When the reaction [C6H6N]* + ZrCl4 → Cl* + [C6H6N]ZrCl3 at a full inhibitor layer of aniline (bound by aniline + OH* → C6H6N* + H2O; 4.2 per nm²) on amorphous HfO2 with 6.7 OH per nm² (1.19 nm² cell, gas at 10 Pa) is calculated with transition-state theory on ωB97M-V//r2SCAN+rVV10 (remark: not checked against measurements; one patch of a glass that a learned potential made; with estimated vibrations), the log10(r_net / s⁻¹) per site at 150 °C, competing reactions neglected is -7.6, the log10(r_net / s⁻¹) per site at 250 °C, competing reactions neglected is -6.4 and the log10(r_net / s⁻¹) per site at 350 °C, competing reactions neglected is -5.5.
When the reaction Hf(OiPr)4 → Hf(OiPr)3* + OiPr* (Hf(OiPr)4 = tetraisopropoxohafnium) at a full inhibitor layer of aniline (bound by aniline → C6H6N* + ½ H2; 2.7 per nm²), less one molecule per cell, on bare W(110) (1.48 nm² cell, gas at 10 Pa) is calculated with transition-state theory on r2SCAN+rVV10 (remark: not checked against measurements; a lower path may exist; an unconfirmed saddle; the product can fall back, so it assumes a further step that takes 1 s; with estimated vibrations), the log10(r_net / s⁻¹) per site at 150 °C, competing reactions neglected is -1.4, the log10(r_net / s⁻¹) per site at 250 °C, competing reactions neglected is -4.6 and the log10(r_net / s⁻¹) per site at 350 °C, competing reactions neglected is -6.8.
We ran transition-state theory on optB88-vdW//r2SCAN+rVV10 on the reaction C4H10O3P* → C4H9* + HO3P* at a full inhibitor layer of butylphosphonic acid (bound by BuPO3H2 → PC4H10O3* + ½ H2; 5.4 per nm²) on clean (111) facet of Cu (cell footprint 1.48 nm²) (remark: r2SCAN+rVV10 missed its lab check on layers' densities and losses; a higher saddle may lie on the way; a surface atom is also pulled from its site; faster ways of decomposing weren't searched; other bonds change too; the product can fall back, so it assumes a further step that takes 1 s; the products may lie far above their lowest places; with estimated vibrations) and found that its log10(r_net / s⁻¹) per site at 150 °C, competing reactions neglected is -28.3 and its log10(r_net / s⁻¹) per site at 250 °C, competing reactions neglected is -22.9.
We ran transition-state theory on optB88-vdW//r2SCAN+rVV10 on the reaction SiH3(NSi2H6) → SiH3* + NSi2H6* at a full inhibitor layer of butanethiol (bound by BuSH → C4H9S* + ½ H2; 5.6 per nm²) on clean (100) surface of TiN (1.78 nm² supercell, gas pressure 10 Pa) (remark: not checked against measurements; from a constrained structure, not a true saddle; the final products' energy is unknown; the inhibitors move aside, over an unknown barrier; the reference layer relaxed to a lower form; with estimated vibrations) and found that its log10(r_net / s⁻¹) per site at 150 °C, competing reactions neglected is -58.8, its log10(r_net / s⁻¹) per site at 250 °C, competing reactions neglected is -48.2 and its log10(r_net / s⁻¹) per site at 350 °C, competing reactions neglected is -41.0.
When the reaction [C6H5O3P]H* + MoO2Cl2 → [C6H5O3P]MoO2Cl* + HCl at a full inhibitor layer of phenylphosphonic acid (bound by PhPO3H2 + OH* → PC6H6O3* + H2O; 3.4 per nm²), less one molecule per cell, on amorphous SiO2 with 4.1 OH per nm² (1.45 nm² cell, gas at 10 Pa) is calculated with transition-state theory on rev-vdW-DF2//r2SCAN+rVV10 (remark: not checked against measurements; a chelated product may be lower; one patch of a glass that a learned potential made; the slab has a lower form; with estimated vibrations), the log10(r_net / s⁻¹) per site at 250 °C, competing reactions neglected is 0.8, the log10(r_net / s⁻¹) per site at 400 °C, competing reactions neglected is 0.4 and the log10(r_net / s⁻¹) per site at 550 °C, competing reactions neglected is 0.2.